Simulation summary

## theta-alumina, vacancy-assisted diffusion of substitutional S on O sites, path: the lowest for long-range travel along one line, charge 0
r2SCAN results
remark: a rival form or path lies close; not checked against measurements
migration barrier at a hydrostatic volume change of -1.5%: 4.149 eV
migration barrier at a hydrostatic volume change of +1.5%: 3.932 eV
migration barrier at -2% biaxial strain in the (001) plane: 4.402 eV
migration barrier at +2% biaxial strain in the (001) plane: 3.624 eV
migration barrier at -1% strain under uniaxial stress along [100]: 4.072 eV
migration barrier at +1% strain under uniaxial stress along [100]: 4.010 eV

## boron nitride [F-43m, No. 216], Zn diffusing interstitially, path: the lowest for long-range travel, charge 0
r2SCAN results
remark: not checked against measurements
migration barrier at a hydrostatic volume change of -1.5%: 3.913 eV
migration barrier at a hydrostatic volume change of +1.5%: 4.046 eV
migration barrier at +2% biaxial strain in the (001) plane in the most favourable orientation: 4.320 eV
migration barrier at -1% strain under uniaxial stress along [110] in the most favourable orientation: 3.896 eV
migration barrier at +1% strain under uniaxial stress along [110] in the most favourable orientation: 3.981 eV

## zinc-blende ZnS [F-43m, No. 216], vacancy-assisted diffusion of substitutional Si on Zn sites, path: the lowest for long-range travel, charge 0
r2SCAN results
remark: not checked against measurements
migration barrier at a hydrostatic volume change of -1.5%: 2.202 eV
migration barrier at a hydrostatic volume change of +1.5%: 2.308 eV
migration barrier at -2% biaxial strain in the (001) plane in the most favourable orientation: 1.991 eV
migration barrier at +2% biaxial strain in the (001) plane in the most favourable orientation: 2.183 eV
migration barrier at -1% strain under uniaxial stress along [110] in the most favourable orientation: 2.178 eV
migration barrier at +1% strain under uniaxial stress along [110] in the most favourable orientation: 2.242 eV

## 3C-silicon carbide [F-43m, No. 216], vacancy-assisted diffusion of substitutional As on Si sites, path: the lowest for long-range travel, charge 0
r2SCAN results
remark: a rival form or path lies close; not checked against measurements
migration barrier at a hydrostatic volume change of -1.5%: 4.569 eV
migration barrier at a hydrostatic volume change of +1.5%: 4.157 eV
migration barrier at -2% biaxial strain in the (001) plane in the most favourable orientation: 4.669 eV
migration barrier at +2% biaxial strain in the (001) plane in the most favourable orientation: 3.884 eV
migration barrier at -1% strain under uniaxial stress along [110] in the most favourable orientation: 4.507 eV
migration barrier at +1% strain under uniaxial stress along [110] in the most favourable orientation: 4.298 eV

## Ta [Im-3m], Zr migration by the vacancy mechanism, path: the lowest for long-range travel, on Ta's site, paired with a vacancy of Ta
PBEsol results
remark: this method missed its lab check
migration barrier at a hydrostatic volume change of -1.5%: 0.822 eV
migration barrier at a hydrostatic volume change of +1.5%: 0.800 eV
migration barrier at -2% biaxial strain in the (110) plane in the most favourable orientation: 0.805 eV
migration barrier at +2% biaxial strain in the (110) plane in the most favourable orientation: 0.785 eV
migration barrier at -1% strain under uniaxial stress along [100] in the most favourable orientation: 0.798 eV
migration barrier at +1% strain under uniaxial stress along [100] in the most favourable orientation: 0.800 eV

## rutile tin dioxide [P42/mnm, No. 136], vanadium diffusing interstitially, path: the lowest for long-range travel along one line, charge +4
r2SCAN results
remark: the supercell may bias an open shell's anisotropy; not checked against measurements
migration barrier at a hydrostatic volume change of -1.5%: 0.649 eV
migration barrier at a hydrostatic volume change of +1.5%: 0.526 eV
migration barrier at -2% biaxial strain in the (001) plane: 0.708 eV
migration barrier at +2% biaxial strain in the (001) plane: 0.455 eV
migration barrier at -1% strain under uniaxial stress along [100] in the most favourable orientation: 0.676 eV
migration barrier at +1% strain under uniaxial stress along [100] in the most favourable orientation: 0.650 eV

## wurtzite BeO [P63mc], Na migration by the interstitial mechanism, path: the lowest for long-range travel within one plane, charge +1
r2SCAN results
remark: not checked against measurements
migration barrier at a hydrostatic volume change of -1.5%: 0.607 eV
migration barrier at a hydrostatic volume change of +1.5%: 0.597 eV
migration barrier at -2% biaxial strain in the (001) plane: 0.402 eV
migration barrier at +2% biaxial strain in the (001) plane: 0.790 eV
migration barrier at -1% strain under uniaxial stress along [100] in the most favourable orientation: 0.562 eV
migration barrier at +1% strain under uniaxial stress along [100] in the most favourable orientation: 0.638 eV

## Pt [Fm-3m], Zn migration by the vacancy mechanism, path: the lowest for long-range travel, on Pt's site, paired with a vacancy of Pt
PBEsol results
remark: a rival form or path lies close; this method missed its lab check
migration barrier at a hydrostatic volume change of -1.5%: 1.488 eV
migration barrier at a hydrostatic volume change of +1.5%: 1.327 eV
migration barrier at -2% biaxial strain in the (111) plane in the most favourable orientation: 1.388 eV
migration barrier at +2% biaxial strain in the (111) plane in the most favourable orientation: 1.268 eV
migration barrier at -1% strain under uniaxial stress along [100] in the most favourable orientation: 1.358 eV
migration barrier at +1% strain under uniaxial stress along [100] in the most favourable orientation: 1.300 eV

## cubic calcium fluoride, Al diffusing interstitially, path: the lowest for long-range travel, charge +1
r2SCAN results
remark: a rival form or path lies close; not checked against measurements
migration barrier at a hydrostatic volume change of -1.5%: 1.257 eV
migration barrier at a hydrostatic volume change of +1.5%: 1.203 eV
migration barrier at -2% biaxial strain in the (001) plane in the most favourable orientation: 1.345 eV
migration barrier at +2% biaxial strain in the (001) plane in the most favourable orientation: 1.167 eV
migration barrier at -1% strain under uniaxial stress along [110] in the most favourable orientation: 1.169 eV
migration barrier at +1% strain under uniaxial stress along [110] in the most favourable orientation: 1.143 eV

## α-quartz germanium dioxide [P3121, No. 152], Ni diffusing interstitially, path: the lowest for long-range travel along one line, charge +2
r2SCAN results
remark: a rival form or path lies close; the supercell may bias an open shell's anisotropy; not checked against measurements
migration barrier at a hydrostatic volume change of -1.5%: 0.142 eV
migration barrier at a hydrostatic volume change of +1.5%: 0.136 eV
migration barrier at -2% biaxial strain in the (001) plane: 0.154 eV
migration barrier at +2% biaxial strain in the (001) plane: 0.096 eV
migration barrier at -1% strain under uniaxial stress along [100] in the most favourable orientation: 0.139 eV
migration barrier at +1% strain under uniaxial stress along [100] in the most favourable orientation: 0.132 eV